Simulation summary

1. Sc2Se2Te in Immm, #71, Bi_{Te}, 1 in 9: DFT-LDA (remark: doubtful: the moment doesn't fit the electron count, so bands are partly filled on this k-mesh) calculated largest eigenvalue gap in the neighborhood of the Fermi level 0.273 eV, calculated highest occupied to lowest unoccupied eigenvalue gap 0.000 eV